## tetragonal Cu2SrSb2 [#129], under biaxial strain of +1% in the (001) plane, other dimensions fixed
PET-OMAD-S (machine-learned potential) results
E(ε) − E(0): 1.912 meV/atom
average in-plane stress (tensile positive): 1.373 GPa

## CaB6 [Pm-3m], +0.8% biaxial strain in the (110) plane
rVV10 results
E(ε) − E(0): 1.171 meV/atom
average in-plane stress (tensile positive): 2.269 GPa

## InBiO2 [P4mm]
DFT-PBE results
remark: without LO-TO splitting
ω_max(Γ): 427 cm^-1

## HfW2S3Se3, sheet, +1% biaxial strain in its plane
DFT-PBE results
remark: doubtful
CBM depth below vacuum: 5.35 eV

## monoclinic AsGaSe2Te [#8]
rev-vdW-DF2 results
formation energy from the elements: -0.22 eV per atom

## monoclinic PbGeO2 [#8]
rev-vdW-DF2 results
mean atomic volume: 17.3 Å³/atom

## In5N2Sb2As [C2]
DFT-PBEsol results
remark: doubtful
N(E) within ~0.2 eV of E_F: 0.024 states/eV per atom

## monoclinic Ru5Nb2Ti3 [#10], [100] axis strained uniaxially by +0.8%
DFT-r2SCAN results
length of lattice vector a: 6.988 Å
b-axis length: 3.093 Å
c-axis lattice parameter: 6.950 Å
ρ: 9.229 g/cm^3
mean nearest-neighbour (NN) spacing: 2.668 Å
d_min(Ti–first shell): 2.642 Å

## trigonal NiCoRuSi6 [#156]
MACE-MPA-0 (machine-learned potential) results
formation energy from the elements: -0.39 eV per atom

## trigonal ScBN2 [#164], fixed AlBN2 cell
DFT-HSE06 results
theoretical band gap E_g: 0.00 eV

## orthorhombic IrGe [#62], biaxial ε_∥ = +1%, (001) plane
DFT (LDA) results
N(E) within ~0.2 eV of E_F: 0.551 states/eV per atom

## ScGaO3 [R3c], on the lattice of InGaO3
RPBE results
theoretical band gap E_g: 3.24 eV

## tetragonal SnMgSeTe [#123], [110] axis strained uniaxially by -0.75%
DFT (LDA) results
mean atomic volume: 25.7 Å³/atom

## TlI, 2D form
HSEsol results
theoretical band gap E_g: 3.23 eV

## Pb4Te3S [Cmmm]
PET-MAD-S 1.6 (machine-learned potential) results
mean atomic volume: 31.1 Å³/atom

## monoclinic VTaO5 [#6]
GW (G₀W₀@PBE) results
theoretical smallest direct gap: 2.846 eV